BaCaBi in P4/nmm, #129 | r2SCAN+rVV10 | unscreened plasma energy of free electrons: 1.23 eV | lowest plasmon: 10.10 eV | sunlight absorbed by an opaque piece: 67 % | daylight through a 10 nm film: 46 % | width of hyperbolic range: 0.00 eV | mean interband ε2 from 800 to 2500 nm: 6.5
LaPt3Al2 in P6/mmm, #191 | r²SCAN | elastic constant (C11): 264 GPa | elastic constant (C12): 89.5 GPa | elastic constant (C13): 106 GPa | elastic constant (C33): 306 GPa | elastic constant (C44): 72.1 GPa
YAu8 in I4/mmm, #139 | r²SCAN | volume: 19 Å³/atom
NaNS2O4F2 in P21/c, #14 | r²SCAN | quadrupole coupling size (N): 4.54 MHz | highest NQR line (N): 4.11 MHz
NaSrNb2O6F in I-4m2, #119 | r²SCAN | mean electron effective mass: 0.57 m_e
CeCrSbO6 in P-31c, #163 | r2SCAN+U | Neel temperature: 6.5 K | mean field temperature: 9.4 K | Curie Weiss temperature: 5.4 K | magnon bandwidth: 3.5 meV | fastest magnon speed: 0.58 km/s | slowest magnon speed: 0.36 km/s
Li3TbDy2S6 in C2/m, #12 | r²SCAN (remark: 4f levels left out) | energy above hull: 0.0 meV/atom | density: 4.72 g/cm³
NbMoPt6 in Pmm2, #25 | r²SCAN | permittivity at 633 nm (ε1): 13 | permittivity at 633 nm (ε2): 36